Si(100)-(2×1), with one OH and one H on each dimer, and every OH on the same side of the row, Sn atom (in C6H19N3Sn; bonded to 3 N, and to Si of the surface) of reacted Sn(NMe2)4 (split into C6H19N3Sn (with H from the slab, on Si) and C2H6N (on Si)), coverage 0.85 per nm² by HSE06 ΔSCF on r²SCAN+rVV10 geometries (remark: its lab check passed, but had no case like this; its calibration, in a metal, may not carry over; other products may be lower) -> binding energy E_b of the tin 3d5/2 level with respect to the vacuum level of the surface without adsorbates (calibrated to one measured line) 491.22 eV
Ru(0001), with a quarter layer of O in hcp hollows (2×2), Sn atom (bonded to O of the surface) of reacted SnCl4 (split into Cl3Sn (on O and Ru) and Cl (on Ru)), coverage 0.99 per nm² by PBEsol ΔSCF on r²SCAN+rVV10 geometries (remark: its lab check passed, but had no case like this; its calibration, in a metal, may not carry over; other products may be lower) -> Sn 3d5/2 core-electron binding energy (CEBE) from E_F on a scale anchored to one measured line 486.42 eV
β-Si3N4(0001) with 6.0 NH2 and 6.0 NH per nm², Sn atom (in C6H18N3Sn; bonded to 3 N, and to N of the surface) of the adsorbed product of the step N-H* + Sn(NMe2)4 → N-Sn(NMe2)3* + HNMe2, coverage 0.67 per nm² by HSE06 ΔSCF on r²SCAN+rVV10 geometries (remark: its lab check passed, but had no case like this; its calibration, in a metal, may not carry over; the product may have lower forms) -> binding energy E_b of the tin 3d5/2 level with respect to the vacuum level of the surface without adsorbates (calibrated to one measured line) 490.72 eV
surface-fluorinated rutile SnO2(110) (4.7 F_t and 4.7 F_br per nm²), surface Sn atom (bonded to 4 O and 2 F; 2.1 Å below the surface's top heavy atom; one of 6 alike) by r²SCAN ΔSCF on r²SCAN+rVV10 geometries (remark: its lab check passed, but had no case like this; its calibration, in a metal, may not carry over) -> Sn 3d5/2 CEBE (vs. vacuum, calibrated to one measured line) 495.34 eV
α-cristobalite SiO2 (101) with silanol number α_OH = 4.9 nm⁻² (single silanols), Sn atom (bonded to 4 O, and to 2 O of the surface) of intact adsorbed Sn(OMe)4, adsorbed at a surface density of 0.61 × 10¹⁴ per cm² by HSE06 ΔSCF on r²SCAN+rVV10 geometries (remark: its lab check passed, but had no case like this; its calibration, in a metal, may not carry over) -> binding energy E_b of the tin 3d5/2 level with respect to the vacuum level of the surface without adsorbates (calibrated to one measured line) 492.80 eV
bare Mo(110), Sn atom (in C4H12N2Sn; bonded to 2 N, and to 4 Mo of the surface) of reacted Sn(NMe2)4 (split into C4H12N2Sn (on Mo) and 2 × C2H6N (on Mo)), coverage 0.89 per nm² by RPBE ΔSCF on r²SCAN+rVV10 geometries (remark: its lab check passed, but had no case like this; its calibration, in a metal, may not carry over; other products may be lower) -> Sn 3d5/2 core-electron binding energy (CEBE) from E_F on a scale anchored to one measured line 485.14 eV